First-principles data

DFT-PBEsol run on Zr4CuZn (P4/mmm) finished: compression modulus = 113 GPa
PET-MAD-S 1.6 (machine-learned potential) run on Al3PAsSb (P3m1) finished: compression modulus = 65 GPa
PET-OMAD-S (machine-learned potential) run on tetragonal Ag2CuAsS4 (I-4, tetragonal) finished: compression modulus = 69 GPa
PET-OMat-S (machine-learned potential) run on tetragonal intermetallic Rh3ZnGa2 (P4/mmm, tetragonal) finished: compression modulus = 174 GPa
PET-OMat-S (machine-learned potential) run on hexagonal intermetallic Hf2TiMnAl3 (P6mm, hexagonal) finished: compression modulus = 111 GPa
DFT-HSE06 run on cubic barium arsenide Ba4As (Pm-3m, cubic) finished: compression modulus = 17 GPa
DFT-r2SCAN run on Au2AgPd3In2 (C222) finished: compression modulus = 138 GPa
DFT-PBEsol run on hexagonal intermetallic ZrNiCdAl (P-6m2, hexagonal) finished: compression modulus = 125 GPa